V_O–F complex near the a-SiO₂/a-InGaZnO₄ interface, d_int = 5.6 Å (in a-SiO₂, from interface #1) | HSE (remark: one site in one model; a lower state of another sort isn't counted; not checked against measurements) | binding energy Eb referenced to an isolated F atom, positive for a bound state, for the Fermi level at the valence band maximum of amorphous InGaZnO₄ 3.47 eV | E_bind of F (isolated-atom reference, positive = stable against loss of the atom), EF at mid-gap of amorphous InGaZnO₄ 4.79 eV | energy released on binding a free F atom, with the Fermi level at the conduction-band minimum of amorphous InGaZnO₄ 6.10 eV
4H-SiC (P6₃mc), Ti–O defect pair (Ti_Si–Oᵢ), 4H polytype, charge -1, spin 1/2, on the quasi-cubic site of Si, about Cs symmetry, nucleus: C with 4 Si at 1.86 to 1.90 Å, 4.68 Å from the atom with the most spin, mean of 2 alike | PBEsol on HSE06 geometries (remark: this charge is never the stable one; sensitive to the k-mesh) | isotropic ¹³C hyperfine coupling constant 24.2 MHz | b(¹³C) (where A∥ = a + 2b) 0.72 MHz | N↑ − N↓ in the atom's Voronoi cell 0.010 electrons
gaseous MnCp(CO)(NH3), name: ammine(carbonyl)(cyclopentadienyl)manganese | binary-encounter-Bethe (BEB) theory on G0W0 levels//ωB97X-D3(BJ) (remark: not checked against measurements; a ground state's spin is unsure) | maximum total EI cross section 24.4 Å² | position of the maximum in the electron ionisation cross-section 78 eV
a-InZnO (In:Zn = 2:1), Zn atom (bonded to 5 O; 3.31 Å from the defect) at an O vacancy holding one H (charge -1; as H on metal; the missing O was bonded to 3 In; nearest metals In at 1.7 Å, In at 2.3 Å, In at 2.5 Å, In at 3.0 Å and In at 3.0 Å) | HSE06 on r2SCAN geometries (remark: such values missed their lab check; a learned potential made the glass; the structure isn't a minimum in HSE06; it may ionize in a larger cell; metals trap two of the electrons, and in HSE06 such forms are almost never as stable as charge +1) | ⁶⁷Zn quadrupole coupling constant (C_Q) -19.9 MHz